{"formula": "SrRh₆SiAs₃", "sg": "P-6m2, no. 187", "case": "neutral Si on the As site, vs. pure elements, 33 atoms/cell", "xc": "HSE06", "remark": "doubtful: it includes the strain energy of another functional's geometry", "energy of formation [eV]": -0.43}
{"formula": "Li₂In₂SiS₆", "sg": "Cc, no. 9", "case": "neutral S-site vacancy (site 6 of 6), vs. pure elements, 44 atoms/cell", "xc": "optB88-vdW", "remark": "doubtful: it includes the strain energy of another functional's geometry", "energy of formation [eV]": 2.37}
{"formula": "ordered ZnS₀.₆₂₅Se₀.₃₇₅", "sg": "Pmm2, no. 25", "case": "neutral Se-site vacancy (site 2 of 2), vs. pure elements, 32 atoms/cell", "xc": "SevenNet-l3i5+D3(BJ) (machine-learned potential)", "energy of formation [eV]": 3.58}
{"formula": "NaCdSb", "sg": "P4/nmm, no. 129", "case": "neutral Cd on the Sb site, vs. pure elements, 24 atoms/cell", "xc": "SCAN+rVV10", "remark": "doubtful", "energy of formation [eV]": 1.26}
{"formula": "BaPtIrGe₂", "sg": "I-4m2, no. 119", "case": "neutral Ba-site vacancy, vs. pure elements, 25 atoms/cell", "xc": "r2SCAN+SOC", "remark": "doubtful: it includes the strain energy of another functional's geometry", "energy of formation [eV]": 2.63}
{"formula": "Mo₂Zn₉Al₃", "sg": "P-3m1, no. 164", "case": "neutral Al on the Mo site, vs. pure elements, 42 atoms/cell", "xc": "HSE06", "remark": "doubtful: it includes the strain energy of another functional's geometry", "energy of formation [eV]": 2.31}
{"formula": "Mn3FeSi4", "sg": "R3", "case": "neutral Fe-on-Si antisite (next to 1 Fe, 6 Mn and 6 Si), 32-atom cell, from the pure elements", "xc": "rSCAN", "remark": "doubtful: it includes the strain energy of another functional's geometry", "energy of formation [eV]": 1.34}
{"formula": "Mg14GaSn", "sg": "Amm2", "case": "neutral Mg interstitial, 32-atom cell, from the pure elements", "xc": "PET-MAD-S 1.6 (machine-learned potential)", "energy of formation [eV]": 1.15}
{"formula": "YIrPtSi₂", "sg": "P4/nmm, no. 129", "case": "neutral Si-site vacancy (5-fold site), vs. pure elements, 40 atoms/cell", "xc": "r2SCAN+SOC", "remark": "doubtful: it includes the strain energy of another functional's geometry", "energy of formation [eV]": 4.01}
{"formula": "HfPt₂Si₂", "sg": "I4/mmm, no. 139", "case": "neutral Hf-site vacancy, vs. pure elements, 25 atoms/cell", "xc": "MS1", "remark": "doubtful: it includes the strain energy of another functional's geometry", "energy of formation [eV]": 1.81}
{"formula": "CaInN", "sg": "P4/nmm, no. 129", "case": "neutral N-site vacancy, vs. pure elements, 24 atoms/cell", "xc": "r2SCAN", "energy of formation [eV]": 0.53}
{"formula": "Ag₁₂GaSn₃", "sg": "P4/mmm, no. 123", "case": "neutral Ag-site vacancy (site 1 of 5), vs. pure elements, 32 atoms/cell", "xc": "PET-OMAD-S (machine-learned potential)", "energy of formation [eV]": 0.69}
{"formula": "ScNi₄Zn", "sg": "F-43m, no. 216", "case": "neutral Ni-site vacancy, vs. pure elements, 24 atoms/cell", "xc": "MACE-MPA-0 (machine-learned potential)", "energy of formation [eV]": 1.44}
{"formula": "Mo7Ag", "sg": "P4/mmm", "case": "neutral Mo-on-Ag antisite, 32-atom cell, Mo-rich", "xc": "PBEsol", "energy of formation [eV]": -0.07}
{"formula": "LiBrF₄", "sg": "I-4, no. 82", "case": "neutral F-site vacancy, vs. pure elements, 48 atoms/cell", "xc": "PBEsol", "energy of formation [eV]": 2.58}
{"formula": "Nb₂MoRu", "sg": "P4/mmm, no. 123", "case": "neutral Mo-site vacancy, vs. pure elements, 32 atoms/cell", "xc": "PBEsol", "energy of formation [eV]": 2.35}
{"formula": "LaCuGa", "sg": "P31m, no. 157", "case": "neutral Ga-site vacancy, vs. pure elements, 27 atoms/cell", "xc": "HSE06", "remark": "doubtful: it includes the strain energy of another functional's geometry", "energy of formation [eV]": 2.10}
{"formula": "CrTiWN₃", "sg": "P3m1, no. 156", "case": "neutral O at an interstitial site, vs. pure elements, 24 atoms/cell", "xc": "r2SCAN", "remark": "doubtful: the cells may be in different spin or electronic states, so their differences needn't come from the stated change", "energy of formation [eV]": 1.34}
{"formula": "TiTaAlC", "sg": "P-6m2, no. 187", "case": "neutral Ne at an interstitial site, vs. pure elements, 32 atoms/cell", "xc": "r2SCAN+D3(BJ)+SOC", "remark": "doubtful: it includes the strain energy of another functional's geometry", "energy of formation [eV]": 5.34}
{"formula": "Mo₂Ru₃Co₃", "sg": "P-6m2, no. 187", "case": "neutral Co-site vacancy, vs. pure elements, 24 atoms/cell", "xc": "AM05", "remark": "doubtful: it includes the strain energy of another functional's geometry", "energy of formation [eV]": 2.67}
{"formula": "HfSn₃S₆Se₂", "sg": "C2/m, no. 12", "case": "neutral S-site vacancy (next to 3 Sn), vs. pure elements, 24 atoms/cell", "xc": "PBEsol", "energy of formation [eV]": 1.35}
{"formula": "Ag₅Cu₂", "sg": "C2/m, no. 12", "case": "neutral Ag on the Cu site, copper-rich, 35 atoms/cell", "xc": "PET-OMAD-S (machine-learned potential)", "energy of formation [eV]": -0.02}
{"formula": "Ca₂GaBi₄", "sg": "I4/mmm, no. 139", "case": "neutral Bi on the Ca site, vs. pure elements, 28 atoms/cell", "xc": "r2SCAN+SOC", "energy of formation [eV]": 2.99}
{"formula": "Y₂PdCu₃Ga₄", "sg": "P-4m2, no. 115", "case": "neutral Ga-site vacancy (site 3 of 3), vs. pure elements, 30 atoms/cell", "xc": "r2SCAN+SOC", "remark": "doubtful: it includes the strain energy of another functional's geometry", "energy of formation [eV]": 1.83}